{"formula": "CH2 adsorbed on Rh(111) precovered with 1.9 (Cp) per nm²", "case": "1.57 nm² cell", "xc": "rev-vdW-DF2", "net adsorbate charge (Bader partitioning of the electron density) [e]": -0.31, "work function shift upon adsorption [eV]": -0.10, "highest harmonic vibrational frequency of the adsorbate [cm^-1]": 2930}